{"formula": "gaseous BMe2Et", "case": "name: ethyldimethylborane", "xc": "binary-encounter-Bethe (BEB) theory on G0W0 levels//ωB97X-D3(BJ)", "remark": "not checked against measurements", "electron energy at the peak of the ionization cross section [eV]": 71}
{"formula": "SiO₂(101) (α-cristobalite, single SiOH: 4.9 nm⁻²)", "case": "C atom (in CH6AlN2; bonded to 3 H and Al) of the adsorbed product of the step O-AlMe2* + N2H4 → O-AlMe(NHNH2)* + CH4 (earlier: AlMe3 monomer binds at O-H and loses Me as CH4), 0.61 nm⁻² coverage", "xc": "r²SCAN ΔSCF on r²SCAN+rVV10 geometries", "remark": "not checked against measurements; the product may have lower forms", "core-level C 1s binding-energy shift (relative to C bonded to 3 H and Al in gaseous AlMe3) [eV]": -0.13, "initial-state part of the C 1s shift (relative to C bonded to 3 H and Al in gaseous AlMe3) [eV]": 0.39, "final-state (screening) part of the C 1s shift (relative to C bonded to 3 H and Al in gaseous AlMe3) [eV]": -0.52}
{"formula": "a-In–Ga–Zn–O with cation ratio In:Ga:Zn = 4:1:1", "case": "13 O atoms (those within 4 Å of the defect) at an O vacancy (charge 0; the missing O was bonded to 4 In; nearest metals In at 2.0 Å, In at 2.1 Å, In at 2.5 Å, In at 2.7 Å and Ga at 3.4 Å)", "xc": "r2SCAN meta-GGA", "remark": "not checked against measurements; a learned potential made the glass", "mean initial-state O 1s binding-energy shift (relative to the same atoms without the defect) [eV]": 0.10}
{"formula": "bare monoclinic ZrO2(-111)", "case": "Br atom (bonded to H, and to Zr of the surface) of intact adsorbed HBr, coverage 0.75 per nm²", "xc": "HSE06 ΔSCF on r²SCAN+rVV10 geometries", "remark": "its lab check passed, but had no case like this; at best metastable, as a reacted form is lower", "core-level Br 3d5/2 binding energy (from the vacuum level of the adsorbate-free surface, calibrated to one measured line) [eV]": 76.80}
{"formula": "gaseous Mo(OH)", "case": "name: hydroxomolybdenum", "xc": "binary-encounter-Bethe (BEB) theory on G0W0 levels//ωB97X-D3(BJ)", "remark": "not checked against measurements", "total electron-impact ionization cross section at 8 eV [Å²]": 0.0754, "total electron-impact ionization cross section at 10 eV [Å²]": 0.860, "total electron-impact ionization cross section at 12 eV [Å²]": 1.79, "total electron-impact ionization cross section at 15 eV [Å²]": 3.24, "total electron-impact ionization cross section at 20 eV [Å²]": 5.14, "total electron-impact ionization cross section at 30 eV [Å²]": 7.28}
{"formula": "single Nb-for-Co substitution 3.0 Å under the mixed Co–Si termination of CoSi(100)", "xc": "BEEF-vdW on rescaled rev-vdW-DF2 geometries", "remark": "the same calculation in rev-vdW-DF2 missed its lab check on pure metals", "segregation energy (from the like site 4.3 Å deep, negative if this site is favored) [eV]": -0.47}
{"formula": "Cl-decorated interface (8.2 Cl/nm²) between two Si-terminated fluorite CoSi₂(111) crystals", "case": "bottom-to-top order, close-packed directions parallel, both leads aligned", "xc": "r2SCAN meta-GGA", "remark": "an idealized interface; a lead's crystal is distorted beside the interface; a lower structure may exist", "net Bader charge per area of the Cl [e/nm²]": -6.3}
{"formula": "the reaction Cu(dmap)2* → Cu(CH3N(CH3)CH2C(CH3)O)(dmap)* + H* on Al/Cu-terminated η2-CuAl(001) (axes b < c < a)", "case": "dmap: 1-dimethylamino-2-propoxide", "xc": "harmonic transition-state theory on r²SCAN+rVV10//rev-vdW-DF2", "remark": "the same calculation in rev-vdW-DF2 missed its lab check on barriers; it probably has a faster way to split", "log10 of the forward rate constant in s⁻¹ (200 °C)": -5.8, "log10 of the forward rate constant in s⁻¹ (300 °C)": -2.2, "log10 of the forward rate constant in s⁻¹ (400 °C)": 0.3, "log10 of the backward rate constant in s⁻¹ (300 °C, per site at unit coverages)": 3.8, "log10 of the reaction probability per collision from the gas (300 °C)": 0.0}
{"formula": "Sn on Ga's site near the interface of amorphous Al2O3 on β-Ga2O3(-201)", "case": "2.3 Å into the β-Ga2O3 from interface 1", "xc": "TASK", "remark": "one site in one model; shallow levels aren't counted", "stable charge across the gap of β-Ga2O3 [e]": 1}
{"formula": "argutite (GeO₂)", "case": "aluminum–hydrogen complex (Al_Ge–Hᵢ), charge 0, C1 symmetry, local vibrational mode: the highest of 4, mainly a stretch of O-H", "xc": "r2SCAN meta-GGA", "harmonic wavenumber [cm-1]": 3391, "harmonic wavenumber (D in place of the defect's H) [cm-1]": 2468, "harmonic wavenumber (¹⁸O in place of ¹⁶O at an O 0.98 Å from the defect's H) [cm-1]": 3380}
{"formula": "a-In–Ga–Zn–O with cation ratio In:Ga:Zn = 2:1:3", "case": "O atom (bonded to 1 In, 1 Ga and 2 Zn; 3.89 Å from the defect) at an O vacancy holding two H (charge 0; as two H on metals; the missing O was bonded to 3 In and 1 Zn; nearest metals In at 2.0 Å, Zn at 2.3 Å, In at 2.5 Å, In at 2.5 Å and Zn at 2.6 Å)", "xc": "r2SCAN meta-GGA", "remark": "such values missed their lab check; a learned potential made the glass", "quadrupole coupling C_Q of ¹⁷O [MHz]": 2.50, "field-gradient asymmetry η": 0.22}
{"formula": "GaN(0001̄):H", "case": "neutral Sb atom on N's site, H adatoms at 0.75 per surface atom, 1.05 nm² cell", "xc": "RPBE//r²SCAN+rVV10", "remark": "r2SCAN+rVV10 missed its lab check; includes a rearrangement of the surface", "segregation energy from the fifth atomic layer to the top atomic layer (a covered site) (negative if favourable) [eV]": -2.85, "segregation energy from the fifth atomic layer to the top atomic layer (a threefold site) (negative if favourable) [eV]": -4.69, "segregation energy from the fifth atomic layer to the third atomic layer (negative if favourable) [eV]": -0.79}
{"formula": "an extra La atom in densified amorphous SiO2", "case": "charge 0, mean over cells' lowest sites", "xc": "HSE06 on r²SCAN geometries", "remark": "not checked against measurements; the glass is a bond-switching model; charge or spin leaves the guest in some cells", "solution energy (against a free La atom) [eV]": -3.48}
{"formula": "hydroxylated hexagonal La2O3(0001), with 10.0 OH per nm²", "case": "surface O atom (bonded to 3 La, and to Al of the adsorbate; 0.3 Å below the adsorbate-free surface's top heavy atom; one of 2 alike) beside the adsorbed product of the step O-H* + O-AlMe(OiPr)* → (O)2Al(OiPr)* + CH4 (earlier: AlMe2(OiPr) monomer binds at O-H and loses Me as CH4), coverage 0.83 per nm²", "xc": "r²SCAN on r²SCAN+rVV10 geometries", "remark": "one of several forms of this termination; the surface is metastable, as it has a lower form; the product may have lower forms; a little less sure, as it converged slowly", "Bader charge of O (with the core hole, counting its charge) [e]": -0.88}
{"formula": "H₂SO₄-assisted hydrolysis of the Si–N bond in the silicon nitride cluster model SiF₃-NHSiH₃ in aqueous solution", "case": "3 additional explicit water molecules, 1 M preassociated etchant, associative pathway", "xc": "ωB97M-V/SMD//B3LYP-D4", "remark": "this method missed its lab check", "Gibbs energy of the fourth transition state relative to the separated reactants (Si-O breaks and H transfer, 25 °C) [kJ/mol]": 9.2, "Gibbs energy of the fourth intermediate relative to the separated reactants (adduct, 25 °C) [kJ/mol]": -15.6}
{"formula": "a-In–Ga–Zn–O with cation ratio In:Ga:Zn = 1:1:2", "case": "O atom (bonded to 2 In and 2 Zn; 2.74 Å from the defect) at an O vacancy holding one H (charge -1; as H on metal; the missing O was bonded to 1 In, 1 Ga and 2 Zn; nearest metals In at 1.6 Å, Ga at 1.6 Å, Zn at 2.5 Å, Ga at 2.9 Å and Zn at 2.9 Å)", "xc": "r2SCAN meta-GGA", "remark": "such values missed their lab check; a learned potential made the glass; metals trap two of the electrons, and in HSE06 such forms are almost never as stable as charge +1", "quadrupole coupling C_Q of ¹⁷O [MHz]": 1.51, "field-gradient asymmetry η": 0.67}
{"formula": "dissociation of adsorbed CH₃CH₂OH into adsorbed CH₃CHOH and H on CH₂CHCH₂-precovered Ru(0001) (2.9 CH₂CHCH₂ per nm²)", "case": "A = 1.02 nm²", "xc": "rev-vdW-DF2", "remark": "this method missed its lab check on clean surfaces' barriers; any barrier to entering the layer is left out", "energy of the transition state relative to the gas-phase reactant [eV]": 0.24}
{"formula": "adsorbed TiCl on the aluminum-terminated (110) surface of Al₃Ti already bearing 5.7 Al(CH₃) per square nanometer", "case": "A = 1.4 nm²", "xc": "r²SCAN+rVV10//rev-vdW-DF2", "remark": "the same calculation in rev-vdW-DF2 missed its lab check on clean surfaces; the layer has a lower arrangement that the search missed; the search may have missed a lower arrangement of the layer", "formation energy (against Ti(s), HCl(g) and H2(g)) [eV]": -2.18, "change in adsorption energy from the clean surface (positive if weaker) [eV]": -0.26}
{"formula": "hydroxylated monoclinic HfO2(-111), with 2.3 terminal OH and 2.3 bridging OH per nm²", "case": "surface O atom (bonded to 3 Hf, and to Ti of the adsorbate; 1.1 Å below the adsorbate-free surface's top heavy atom) beside the adsorbed product of the step O-H* + O-Ti(OiPr)3* → (O)2Ti(OiPr)2* + iPrOH (earlier: Ti(OiPr)4 binds at O-H and loses OiPr as iPrOH), coverage 0.76 per nm²", "xc": "HSE06 ΔSCF on r²SCAN+rVV10 geometries", "remark": "its lab check passed, but had no case like this; the product may have lower forms", "core-level O 1s binding energy (from the vacuum level of the adsorbate-free surface, calibrated to one measured line) [eV]": 535.22, "core-level O 1s binding-energy shift (relative to the substrate's own line) [eV]": 0.03}
{"formula": "rutile SnO₂", "case": "scandium dopant on a tin site (Sc_Sn), q = +1, S = 1, near-C2v point group", "xc": "PBEsol on HSE06 geometries", "remark": "not a gapped ground state in this method", "net spin on all the O atoms [electrons]": 2.07, "net spin on all the Sc atoms [electrons]": -0.02, "net spin on all the Sn atoms [electrons]": -0.05}
{"formula": "wet-etch step in which aqueous HF₂⁻ with NH₄⁺ cleaves the Ge-Ge bond of GeH₂(OH)-GeH₃ (cluster model of Ge)", "case": "reactants plus 3 explicit H2O, preformed etchant complex conc. 1 M, direct non-adduct route", "xc": "r²SCAN-D4/SMD//B3LYP-D4", "remark": "this method missed its lab check; the change with temperature is unreliable; ωB97M-V's barriers for Ge and SiGe are far above those from measured etch rates", "log10 of the Eyring rate per bond in s⁻¹ (80 °C, 1 mol/L of preassociated etchant)": -7.4}
{"formula": "amorphous indium tantalum oxide with In:Ta = 5:1", "xc": "r2SCAN meta-GGA", "remark": "a learned potential made the glass; not checked against measurements", "mean Bader charge of In [e]": 1.95, "mean Bader charge of Ta [e]": 2.98, "mean Bader charge of O [e]": -1.28}
{"formula": "gaseous Hf(NMe2)3", "case": "name: tris(dimethylamido)hafnium", "xc": "G0W0@ωB97X-D3(BJ)//ωB97X-D3(BJ)", "remark": "not checked against measurements", "binding energy of occupied level 1 (counted from the highest, with levels of like energy grouped) [eV]": 5.5, "binding energy of occupied level 2 (counted from the highest, with levels of like energy grouped) [eV]": 8.1, "binding energy of occupied level 3 (counted from the highest, with levels of like energy grouped) [eV]": 8.4, "binding energy of occupied level 4 (counted from the highest, with levels of like energy grouped) [eV]": 11.0, "binding energy of occupied level 5 (counted from the highest, with levels of like energy grouped) [eV]": 11.3, "binding energy of occupied level 6 (counted from the highest, with levels of like energy grouped) [eV]": 13.0}
{"formula": "dissociation of adsorbed HCOOH into adsorbed HCOO and H on CH₂CHCH₂-precovered Ir(211) (1.8 CH₂CHCH₂ per nm²)", "case": "A = 1.09 nm²", "xc": "harmonic transition-state theory on RPBE//rev-vdW-DF2", "remark": "the barrier may be too low, as DFT didn't follow the whole path; any barrier to entering the layer is left out", "log10 of the reaction probability per collision from the gas (300 °C, if the layer doesn't block it)": -2.6}